Computed values

Calculations on Y2Al2Se (R-3m) (on the lattice of Y2Ga2Se) with r2SCAN yield a ρab (phonon-limited, 300 K) of 37.24 μΩ-cm, a c-axis electron-phonon resistivity at room temperature of 35.39 μΩ-cm, an electron-phonon coupling parameter of 0.296 and an electron mean free path at room temperature of 8.670 nm.
Calculations on Zn5CuPt2 (I4/mmm, no. 139) with r2SCAN yield a ρab (phonon-limited, 300 K) of 10.49 μΩ-cm, a c-axis electron-phonon resistivity at room temperature of 8.555 μΩ-cm, an electron-phonon coupling parameter of 0.418 and an electron mean free path at room temperature of 9.842 nm.
With PBEsol, we obtain for GaY2Te (R-3m, no. 166) (using the La2GaTe cell parameters) a ρab (phonon-limited, 300 K) of 47.57 μΩ-cm, a c-axis electron-phonon resistivity at room temperature of 135.0 μΩ-cm, an electron-phonon coupling parameter of 0.405 and an electron mean free path at room temperature of 4.818 nm.
Calculations on NiRuW2 (I4/mmm, no. 139) with r2SCAN yield a ρab (phonon-limited, 300 K) of 9.712 μΩ-cm, a c-axis electron-phonon resistivity at room temperature of 12.40 μΩ-cm, an electron-phonon coupling parameter of 0.392 and an electron mean free path at room temperature of 10.01 nm.
Calculations on Zn3Ni2Zr (P6/mmm, no. 191) with PBEsol yield a ρab (phonon-limited, 300 K) of 42.02 μΩ-cm, a c-axis electron-phonon resistivity at room temperature of 17.83 μΩ-cm, an electron-phonon coupling parameter of 0.553 and an electron mean free path at room temperature of 4.639 nm.
Calculations on NiPdGe (P4/nmm, no. 129) with r2SCAN yield a ρab (phonon-limited, 300 K) of 11.46 μΩ-cm, a c-axis electron-phonon resistivity at room temperature of 12.29 μΩ-cm, an electron-phonon coupling parameter of 0.122 and an electron mean free path at room temperature of 25.21 nm.
Calculations on Ir2Ti3Si3 (P-62m, no. 189) (using the Ti3Ir2Ge3 cell parameters) with PBEsol yield a ρab (phonon-limited, 300 K) of 49.15 μΩ-cm, a c-axis electron-phonon resistivity at room temperature of 133.9 μΩ-cm, an electron-phonon coupling parameter of 0.730 and an electron mean free path at room temperature of 2.873 nm.
Calculations on Ca2LaLu (P4mm) with r2SCAN (remark: doubtful) yield a ρab (phonon-limited, 300 K) of 116.2 μΩ-cm, a c-axis electron-phonon resistivity at room temperature of 119.2 μΩ-cm, an electron-phonon coupling parameter of 0.365 and an electron mean free path at room temperature of 3.549 nm.
With r2SCAN, we obtain for Cu4Mo (I4/m, no. 87) a ρab (phonon-limited, 300 K) of 51.26 μΩ-cm, a c-axis electron-phonon resistivity at room temperature of 32.09 μΩ-cm, an electron-phonon coupling parameter of 0.327 and an electron mean free path at room temperature of 3.442 nm.
Calculations on WZrN (P31m, no. 157) (using the TiWN cell parameters) with r2SCAN yield a ρab (phonon-limited, 300 K) of 28.45 μΩ-cm, a c-axis electron-phonon resistivity at room temperature of 17.75 μΩ-cm, an electron-phonon coupling parameter of 0.336 and an electron mean free path at room temperature of 7.297 nm.
With r2SCAN, we obtain for Ag3Ni (I4/mmm, no. 139) a ρab (phonon-limited, 300 K) of 3.478 μΩ-cm, a c-axis electron-phonon resistivity at room temperature of 2.949 μΩ-cm, an electron-phonon coupling parameter of 0.094 and an electron mean free path at room temperature of 34.03 nm.
With r2SCAN, we obtain for AlInTiHf (P4mm, no. 99) a ρab (phonon-limited, 300 K) of 15.53 μΩ-cm, a c-axis electron-phonon resistivity at room temperature of 70.00 μΩ-cm, an electron-phonon coupling parameter of 0.332 and an electron mean free path at room temperature of 6.117 nm.
Calculations on PtAg (P4/mmm, no. 123) (superlattice with 1/1 periodicity) with PBEsol yield a ρab (phonon-limited, 300 K) of 5.788 μΩ-cm, a c-axis electron-phonon resistivity at room temperature of 8.650 μΩ-cm, an electron-phonon coupling parameter of 0.292 and an electron mean free path at room temperature of 16.02 nm.
Calculations on ReZrSi (P-62m, no. 189) with r2SCAN yield a ρab (phonon-limited, 300 K) of 75.62 μΩ-cm, a c-axis electron-phonon resistivity at room temperature of 26.57 μΩ-cm, an electron-phonon coupling parameter of 0.202 and an electron mean free path at room temperature of 8.648 nm.
With r2SCAN, we obtain for RuRh2Zn (P4/mmm) a ρab (phonon-limited, 300 K) of 10.24 μΩ-cm, a c-axis electron-phonon resistivity at room temperature of 13.53 μΩ-cm, an electron-phonon coupling parameter of 0.322 and an electron mean free path at room temperature of 9.477 nm.
Calculations on IST (P-3m1, no. 164) with r2SCAN yield a ρab (phonon-limited, 300 K) of 17.85 μΩ-cm, a c-axis electron-phonon resistivity at room temperature of 17.10 μΩ-cm, an electron-phonon coupling parameter of 0.413 and an electron mean free path at room temperature of 10.94 nm.
With PBEsol, we obtain for Mo6Ti (R-3m, no. 166) (using the VMo6 cell parameters) a ρab (phonon-limited, 300 K) of 5.684 μΩ-cm, a c-axis electron-phonon resistivity at room temperature of 6.665 μΩ-cm, an electron-phonon coupling parameter of 0.252 and an electron mean free path at room temperature of 15.56 nm.
Calculations on RhIrCu4 (P4/mmm) with r2SCAN yield a ρab (phonon-limited, 300 K) of 10.86 μΩ-cm, a c-axis electron-phonon resistivity at room temperature of 27.20 μΩ-cm, an electron-phonon coupling parameter of 0.311 and an electron mean free path at room temperature of 6.474 nm.
With r2SCAN, we obtain for CuMg (P4/mmm, no. 123) a ρab (phonon-limited, 300 K) of 4.013 μΩ-cm, a c-axis electron-phonon resistivity at room temperature of 3.991 μΩ-cm, an electron-phonon coupling parameter of 0.260 and an electron mean free path at room temperature of 22.15 nm.
Calculations on Nb2MoN3 (P63/mmc, no. 194) with r2SCAN yield a ρab (phonon-limited, 300 K) of 36.70 μΩ-cm, a c-axis electron-phonon resistivity at room temperature of 195.3 μΩ-cm, an electron-phonon coupling parameter of 0.716 and an electron mean free path at room temperature of 4.603 nm.
With r2SCAN, we obtain for Ti2Hf2CN3 (P4mm, no. 99) a ρab (phonon-limited, 300 K) of 19.29 μΩ-cm, a c-axis electron-phonon resistivity at room temperature of 169.0 μΩ-cm, an electron-phonon coupling parameter of 0.596 and an electron mean free path at room temperature of 4.282 nm.
With PBEsol, we obtain for AuCuLaMg (R3m, no. 160) (using the MgLaPtAu cell parameters) a ρab (phonon-limited, 300 K) of 18.95 μΩ-cm, a c-axis electron-phonon resistivity at room temperature of 54.44 μΩ-cm, an electron-phonon coupling parameter of 0.485 and an electron mean free path at room temperature of 5.440 nm.
With r2SCAN, we obtain for Zr2CSb (P63/mmc, no. 194) a ρab (phonon-limited, 300 K) of 24.95 μΩ-cm, a c-axis electron-phonon resistivity at room temperature of 35.00 μΩ-cm, an electron-phonon coupling parameter of 0.588 and an electron mean free path at room temperature of 5.021 nm.
With r2SCAN, we obtain for CuRh2Sc (P4/mmm, no. 123) a ρab (phonon-limited, 300 K) of 24.90 μΩ-cm, a c-axis electron-phonon resistivity at room temperature of 30.75 μΩ-cm, an electron-phonon coupling parameter of 0.470 and an electron mean free path at room temperature of 3.150 nm.